| Compound | System | Theory | Remark | Result |
|---|---|---|---|---|
| amorphous SiO2 with 4.1 OH per nm² | band of the Si-O stretch of OH bonded to Si (mixed with the motion of the slab's own bonds; the higher in wavenumber of 2 such; 2 modes per cell) at the reacting site before the step O-H* + O-Hf(C5H5)(NMe2)2* → (O)2Hf(C5H5)(NMe2)* + HNMe2 (earlier: HfCp(NMe2)3 binds at O-H and loses NMe2 as HNMe2), 1.5 nm² cell | r2SCAN+rVV10 | such values missed their lab check in r2SCAN+rVV10; one small patch, and a learned potential made the glass | intensity-weighted ⟨ν̃_harm⟩ 1002 cm^-1; harmonic frequency with H replaced by D 1007 cm^-1 |
| A15 Mo3Si | - | RPBE + Boltzmann transport | the same calculation in r2SCAN missed its lab check | resistivity due to electron-phonon scattering at 295 K 14.3 μΩ·cm; resistivity due to electron-phonon scattering at 373 K 18.7 μΩ·cm; resistivity due to electron-phonon scattering at 673 K 35.1 μΩ·cm |
| Ta(CH3O)N(ads) on nitrogen-terminated ε-TaN(10-11) | - | rev-vdW-DF2 | - | net QTAIM charge on the adsorbate 0.15 e; ΔΦ upon adsorption (1 adsorbate per 1.12 nm²) -0.43 eV; wavenumber of the stiffest harmonic adsorbate mode 2994 cm^-1 |
| the gas-phase reaction Rh(EtCp)(C2H4)2 → Rh(C2H4)2 + EtCp | - | r2SCAN-D4//PBE0-D3(BJ) | not checked against measurements | DH_298 (bond dissociation enthalpy) 330.5 kJ mol⁻¹ |
| the gas-phase dissociative ionization e⁻ + c-C3H6 → C3H5⁺ (SMILES [CH]1CC1) (rearranged) + H + 2 e⁻ | parent molecule: cyclopropane | PBE0-D3(BJ)//ωB97X-D3(BJ) | - | thermochemical reaction threshold ΔE(0 K) 11.49 eV |
| amorphous multicomponent oxide with In, Ga and Zn cations in a mole ratio of 1:1:2 | H atom (neighbours Ga at 1.66 Å (which has 3 O), Zn at 1.83 Å (3 O), In at 2.20 Å (5 O); nearest O at 2.65 and 2.66 Å) at an O vacancy holding one H (charge 0; as H on metal; the missing O was bonded to 1 In, 1 Ga and 2 Zn; nearest metals Zn at 1.9 Å, Ga at 2.0 Å, In at 2.1 Å, Zn at 2.3 Å and Zn at 3.4 Å) | r2SCAN | not checked against measurements; a learned potential made the glass; it may ionize in a larger cell; this form is never the stable one in HSE06 | one-third of the trace of the ¹H hyperfine tensor 7.5 MHz; smallest-magnitude principal value of the ¹H hyperfine tensor 6.6 MHz; ¹H A-tensor principal value (middle by absolute value) 7.1 MHz; ¹H A-tensor principal value (largest by absolute value) 8.8 MHz |
| clean Si(100)-p(2×2) with buckled dimers | Cl atom (bonded to Si of the surface; one of 2 alike) of reacted GeCl4 (split into Cl2Ge (on Si) and 2 × Cl (on Si)), coverage 0.85 per nm² | HSE06 ΔSCF on r2SCAN+rVV10 geometries | its lab check passed, but had no case like this; other products may be lower | chlorine 2p3/2 ionisation energy referred to the adsorbate-free surface's vacuum level after calibration against a single measured line 204.15 eV |
| 0.25 ML O(fcc)/Ir(111)-(2×2) | N atom (bonded to 2 C and Hf; N-C 1.36 to 1.46 Å, N-Hf 2.18 Å; one of 2 alike) of intact adsorbed HfCp(NMe2)3, coverage 0.98 per nm² | r2SCAN+rVV10 | - | vertical distance above the highest heavy atom of the adsorbate-free surface 2.3 Å |